Q: What does r2SCAN give for Au-site Pd (Pd_Au) (next to 11 Au, 1 Pt and 1 Sr) in SrPtAu11 (P-1) (1 out of 22)?
A: The a is 5.664 Å, the lattice constant b is 7.143 Å, the length of lattice vector c is 7.188 Å, the mean distance between the dopant and its 13 nearest neighbours is 3.049 Å and the per-atom volume change ΔV/V0 is -0.537 %.

Q: What does PBEsol give for Co6ZnCd2Si3 (Cmmm) (remark: doubtful: it relaxed to a cell whose proportions differ from the given one's by over 8%)?
A: The formation energy is -0.32 eV/atom.

Q: What does SevenNet-0 (machine-learned potential) give for Au3Ag5 (I-4m2)?
A: The formation energy is -0.05 eV/atom.

Task: estimate the PET-OMat-S (machine-learned potential) result for LaIr2GeP (P4/nmm).
Answer: formation energy -0.90 eV/atom

Q: What does r2SCAN give for the (11-20) surface plane of Ta2RuNiSi2 (R3m) (10.2 Å thick)?
A: The average nearest-neighbor distance is 2.409 Å, the slab thickness between the outermost nuclei is 8.205 Å and the minimum atomic pair distance r_min is 2.281 Å.

Q: What does r2SCAN+D3(BJ) give for a sheet of Sn2WMo2S10 (Cm) (1 layer)?
A: The IP is 5.92 eV.

Task: estimate the HSE06 result for the (11-20) surface plane of Cs5CuSb2 (R-3m) (12.7 Å thick).
Answer: calculated smallest valence-to-conduction band gap at the same k-point 0.753 eV

Q: What does r2SCAN give for a (100) film of CdCoOS (thickness ≈ 11 Å, indices referred to the ordered cell)?
A: The D(E) averaged from about 0.2 eV below to about 0.2 eV above EF is 0.328 states/eV per atom, the spin polarization around the Fermi energy is -38.90 % and the maximum local spin moment is 2.500 μB.